## Ir(111) (clean surface), surface Ir atom (bonded to 9 Ir, and to C of the adsorbate; 0.2 Å above the adsorbate-free surface's top heavy atom; one of 2 alike) beside the adsorbed product of the step ZnEt* → Zn* + Et* (earlier: ZnEt2 dissociates at its bond to Et), adsorbate coverage of 0.98 per nm²
RPBE ΔSCF on r2SCAN+rVV10 geometries results
remark: its lab check passed, but had no case like this; the product may have lower forms
Ir 4f7/2 BE (vs. EF, one-point calibration to experiment): 60.49 eV
XPS chemical shift of Ir 4f7/2 from the substrate component: -0.32 eV